First-principles data

[DD-RSH-CAM] MgZn3Se4 (P-43m), Cr on Zn's site, an ordered alloy: distance from the Cr atom to its nearest neighbour, Se (charge +1) = 2.44 Å, displacement of the Cr atom from the lattice site (charge +1) = 0.11 Å, distance from the Cr atom to its nearest neighbour, Se (charge 0) = 2.55 Å, displacement of the Cr atom from the lattice site (charge 0) = 0.01 Å, distance from the Cr atom to its nearest neighbour, Se (charge -1) = 2.58 Å, displacement of the Cr atom from the lattice site (charge -1) = 0.02 Å